[r2SCAN+rVV10] Eu3SbN in Pm-3m: sizes of spin moments (with spin-orbit coupling, Eu) = 6.60 μB, sizes of spin moments (with spin-orbit coupling, N) = 0.29 μB, net spin moment (with spin-orbit coupling) = 20.90 μB per formula unit
[r2SCAN] Rb3K2TeO6 in C2/m: sizes of spin moments (with spin-orbit coupling, O) = 0.15 μB, net spin moment (with spin-orbit coupling) = 1.00 μB per formula unit
[r2SCAN] Ti6PtIn in Pm-3: sizes of spin moments (with spin-orbit coupling, Ti) = 0.30 μB
[r2SCAN] WCo3Ni4 in I4/mmm: sizes of spin moments (with spin-orbit coupling, Ni) = 0.50 μB, net spin moment (with spin-orbit coupling) = 6.51 μB per formula unit
[r2SCAN] Li3CeU2S6 in C2/m: sizes of spin moments (with spin-orbit coupling, Ce) = 1.07 μB, sizes of spin moments (with spin-orbit coupling, U) = 2.32 μB, net spin moment (with spin-orbit coupling) = 6.77 μB per formula unit
[r2SCAN] PuGe2 in I41/amd: sizes of spin moments (with spin-orbit coupling, Pu) = 4.86 μB
[r2SCAN+U] LiNpCl5 in C2/c: sizes of spin moments (with spin-orbit coupling, Np) = 2.72 μB, net spin moment (with spin-orbit coupling) = 2.88 μB per formula unit
[r2SCAN] Ta4FeGe3 in I4/mcm: sizes of spin moments (with spin-orbit coupling, Fe) = 2.84 μB, net spin moment (with spin-orbit coupling) = 2.83 μB per formula unit
[r2SCAN] AcPa2NpO8 in I-4m2: sizes of spin moments (with spin-orbit coupling, Np) = 3.08 μB
[r2SCAN] V5WMn6 in Cmmm: sizes of spin moments (with spin-orbit coupling, V) = 2.02 μB, sizes of spin moments (with spin-orbit coupling, W) = 0.96 μB, sizes of spin moments (with spin-orbit coupling, Mn) = 2.65 μB, net spin moment (with spin-orbit coupling) = 2.06 μB per formula unit
[r2SCAN+rVV10] Tl3Ce3US8 in R-3m: sizes of spin moments (with spin-orbit coupling, Ce) = 0.97 μB, sizes of spin moments (with spin-orbit coupling, U) = 1.75 μB, net spin moment (with spin-orbit coupling) = 4.85 μB per formula unit
[r2SCAN+U] CuSn(PO4)2 in P2_1/m: sizes of spin moments (with spin-orbit coupling, Cu) = 0.75 μB
[r2SCAN] Sr3Ni4Sn4 in I-43m: sizes of spin moments (with spin-orbit coupling, Ni) = 0.41 μB, net spin moment (with spin-orbit coupling) = 1.98 μB per formula unit
[r2SCAN+rVV10] CsIn2PuI6 in P1: sizes of spin moments (with spin-orbit coupling, Pu) = 4.77 μB
[r2SCAN+U] Tl2Cu3(SeO3)4 in P-1: sizes of spin moments (with spin-orbit coupling, Cu) = 0.69 μB
[r2SCAN+U] nickel(II) stannate in R-3: sizes of spin moments (with spin-orbit coupling, Ni) = 1.71 μB
[r2SCAN] MnPt12Zn3 in P4/mmm: sizes of spin moments (with spin-orbit coupling, Mn) = 4.01 μB, net spin moment (with spin-orbit coupling) = 4.13 μB per formula unit
[r2SCAN] Am3CmZr4O14 in R-3m: sizes of spin moments (with spin-orbit coupling, Am) = 5.23 μB, sizes of spin moments (with spin-orbit coupling, Cm) = 6.20 μB, net spin moment (with spin-orbit coupling) = 10.68 μB per formula unit
[r2SCAN+U+rVV10] CsYMnI6 in P312: sizes of spin moments (with spin-orbit coupling, Mn) = 4.63 μB, net spin moment (with spin-orbit coupling) = 5.00 μB per formula unit
[r2SCAN+U] Ca3Mn2WO9 in P2_1/c: sizes of spin moments (with spin-orbit coupling, Mn) = 3.37 μB, net spin moment (with spin-orbit coupling) = 8.00 μB per formula unit
[r2SCAN+U] Ba4PuRu3O12 in R-3m: sizes of spin moments (with spin-orbit coupling, Pu) = 3.24 μB, net spin moment (with spin-orbit coupling) = 0.16 μB per formula unit
[r2SCAN+rVV10] Cs2Sc2US6 in C2/m: sizes of spin moments (with spin-orbit coupling, U) = 1.75 μB, net spin moment (with spin-orbit coupling) = 1.89 μB per formula unit
[r2SCAN+U] CsSrPuCl6 in P-31c: sizes of spin moments (with spin-orbit coupling, Pu) = 4.56 μB, net spin moment (with spin-orbit coupling) = 4.86 μB per formula unit
[r2SCAN] Hf2Ni2Rh4B in I4/mmm: sizes of spin moments (with spin-orbit coupling, Ni) = 0.18 μB, net spin moment (with spin-orbit coupling) = 0.46 μB per formula unit